{"compound": "CaCdO2", "space_group": "R-3m", "method": "r²SCAN", "mass per unit volume [g/cm3]": 5.74, "energy above the lowest-energy combination of other phases [meV/atom]": 1}